Within hybrid DFT (HSE06), O on N's site with added H near the interface of Al2O3 on GaN(0001) (4.1 Å into the GaN from interface 1, the Ga face, (0001), of GaN against Al2O3) (remark: one site in one model; the passivant doesn't stay bonded at the defect; its depth differs with its charge; not checked against measurements) is found to have a binding energy of H referenced to interstitial H (5.1 Å into GaN), Fermi energy at the VBM of GaN, positive = bound of 0.41 eV and a ΔEb (positive if bound) with respect to H_i 5.1 Å deep in the GaN, EF at midgap(GaN) of 0.41 eV.

Si2Cl6 adsorbed on Co/Si-terminated CoSi(100) precovered with 1.9 (EtCp) per nm² (1.56 nm² cell) was studied in r²SCAN+rVV10//rev-vdW-DF2 (remark: the same calculation in rev-vdW-DF2 missed its lab check on clean surfaces; the slab's lower magnetic state isn't used), where its surface binding energy of the adsorbate, Eb (negative if bound) equals -1.48 eV.

Al on Se's site in free-standing monolayer 1T-PtSe2 was studied in rev-vdW-DF2, where its preferred charge state when the Fermi level lies at the middle of the band gap equals 0.00 e.

Within harmonic transition-state theory on optB88-vdW//rev-vdW-DF2, bond cleavage in Si2H6* to yield SiH3SiH2* and H* on Rh(211) with an acetylacetonate adlayer of 1.7 ligands nm⁻² (1.78 nm² cell, acac: acetylacetonate) (remark: the same calculation in rev-vdW-DF2 missed its lab check on clean surfaces' barriers; it may split as it lands; only an estimate, as no saddle converged) is found to have a log10(k1/s⁻¹), forward step, T = 200 °C of -7.5, a log10(k1/s⁻¹), forward step, T = 300 °C of -4.1 and a log10(k1/s⁻¹), forward step, T = 400 °C of -1.7.

Within ωB97M-V/SMD//B3LYP-D4, the third transition state in the aqueous cleavage of the Hf-O bond of Hf(OH)3-OAl(OH)2(H2O) (a cluster model of doped or mixed HfO2) by H2O2 (keeping its O-O bond) (3 further explicit waters, etchant at 1 mol/L, a path on which the metal first binds the new group; at this point: 3 H transfers) is found to have a Wiberg bond index of the Hf–O bond to the leaving group of 0.39, an intrinsic atomic orbital (IAO) charge on the Hf center of 1.70 e and an IAO partial charge of the leaving oxygen atom of -0.86 e.

a 5-layer stack of InSe in AbbA BccB CaaC AbbA CaaC stacking (sites lettered from the bottom, anions in capitals) was studied in optB86b-vdW (remark: not checked against measurements), where its average electrostatic potential at the atoms of layer 2 relative to those of layer 1 (layers numbered from the bottom) equals 12.1 mV, its average electrostatic potential at the atoms of layer 3 relative to those of layer 2 (layers numbered from the bottom) equals -4.9 mV, its average electrostatic potential at the atoms of layer 4 relative to those of layer 3 (layers numbered from the bottom) equals -10.5 mV and its average electrostatic potential at the atoms of layer 5 relative to those of layer 4 (layers numbered from the bottom) equals -8.7 mV.

Within rev-vdW-DF2 + harmonic transition-state theory, inward diffusion of O at the Ru(0001) surface (the most weakly bound atom of an adsorbed layer of 10.5 O atoms/nm² (6 per cell), with the others left on the surface, from its most stable site up to 2.15 Å deep to that 2.15 to 4.3 Å deep) (remark: not checked against measurements) is found to have a log10 k (k in s⁻¹) at 200 °C of -9.2, a log10 k (k in s⁻¹) at 300 °C of -5.3 and a log10 k (k in s⁻¹) at 400 °C of -2.5.

the reaction HCOOH* → CHOH* + O* on Ir(211) precovered with 1.6 hfac per nm² (1.82 nm² cell, hfac: hexafluoroacetylacetonate) was studied in r²SCAN+rVV10//rev-vdW-DF2 (remark: the same calculation in rev-vdW-DF2 missed its lab check on clean surfaces' barriers), where its transition-state energy relative to the adsorbed reactant equals 1.01 eV and its ETS − E(separately adsorbed products) equals 1.11 eV.

Substitutional O on the P site at a perfect screw dislocation in indium(III) phosphide (F-43m) (Burgers vector 1/2⟨110⟩, line along ⟨110⟩, core structure: glide set, reconstructed with a double period, one defect per 16.7 Å of line) was studied in DFT (r2SCAN) (remark: this method missed its lab check in Si), where its binding energy to the dislocation (positive = attractive) at a Fermi level 0.25 eV above the VBM equals 1.25 eV and its binding energy to the dislocation (positive = attractive) at a Fermi level 0.93 eV above the VBM equals 1.78 eV.

the third transition state in the aqueous cleavage of the Zr-O bond of Zr(OSiH3)2(OH)-OSiH3 (a cluster model of a silicate of Zr) by HF with H3O⁺ (3 further explicit waters, etchant at 1 mol/L, its parts already together, a path on which the metal first binds the new group; at this point: Zr-O breaks) was studied in B3LYP-D4/C-PCM, where its Zr-O bond distance (bond to the leaving group) equals 3.081 Å and its absolute value of the imaginary frequency equals 88 1/cm.

A Zn atom (bonded to 4 O; to 5 O without the defect; 2.29 Å from the defect) at an O vacancy with one H 2.4 Å away (charge -1; as H on metal; the missing O was bonded to 4 Zn; the metals nearest to the vacant site are Zn at 1.6 Å, Zn at 1.6 Å, Zn at 1.8 Å, Zn at 2.3 Å and Zn at 3.2 Å) in amorphous oxide of Ga and Zn in the atomic ratio 1:5 was studied in DFT (r2SCAN) (remark: such values missed their lab check; a learned potential made the glass; the structure isn't a minimum in HSE06; it may ionize in a larger cell; metals trap two of the electrons, and in HSE06 such forms are almost never as stable as charge +1), where its ⁶⁷Zn NQCC (C_Q) equals 16.9 MHz and its asymmetry parameter η of the electric field gradient tensor equals 0.85.

Within ωB97M-V//ωB97X-D3(BJ), the gas-phase dissociative ionization e⁻ + W(CO)4(py) → W(CO)3(py) + CO⁺ + 2 e⁻ (py: pyridine) (remark: not checked against measurements) is found to have a thermochemical onset at 0 K of 15.96 eV.

A C atom (in C3H7O; bonded to H, O and 2 C) of reacted acetone (turned into C3H7O (with H from the slab, on Si)) on hydrogen-passivated Si(111) surface with one H per outermost Si atom (coverage 0.87 per nm²) was studied in HSE06 ΔSCF on r²SCAN+rVV10 geometries (remark: other products may be lower), where its binding energy Eb of the carbon 1s level with respect to the vacuum level of the surface without adsorbates (calibrated to one measured line) equals 291.01 eV.

A Ta–Sc defect pair (TaHf–ScHf) in hafnium dioxide (Pca2_1) (charge +1, spin 1/2, about C1 symmetry, nucleus: O with 1 Sc at 2.15 Å and 2 Hf at 2.24 Å, with the most spin) was studied in DD-PBE0 on HSE06 geometries (remark: the electron may be partly the host's own), where its isotropic ¹⁷O hyperfine constant A_iso equals -44.0 MHz, its A_dip(¹⁷O) (A∥ = A_iso + 2A_dip) equals -120 MHz, its ¹⁷O quadrupole coupling constant equals -13.4 MHz and its atomic spin population (Voronoi partitioning) equals 0.793 electrons.

A Ni-on-Mg substitution (NiMg) in magnesia (in its lowest form at each charge) was studied in DD-r²SCAN (remark: the supercell may bias an open shell's anisotropy; not checked against measurements), where its (dE_f/dε_∥)_min over orientations, (001) biaxial strain, tension positive, q = +1, EF = E_VBM equals 7 meV/%, its upper bound over defect orientations of the formation energy change per unit tensile biaxial strain in the (001) plane, charge +1, Fermi level at VBM equals 76 meV/%, its lowest slope of formation energy vs. tensile strain among defect orientations, uniaxial stress along [110], charge +1, Fermi level at the valence band maximum equals 3 meV/% and its strain coefficient of the formation energy (tension positive) for uniaxial loading along [110] with free lateral relaxation, most positive over orientations, charge +1, Fermi level at EV equals 36 meV/%.

Within PBEsol on r²SCAN geometries, a Mn-on-N substitution (Mn_N) in vanadium mononitride (P-6m2) (remark: not checked against measurements) is found to have a solution energy of Mn relative to bulk Mn and N2 of 7.23 eV.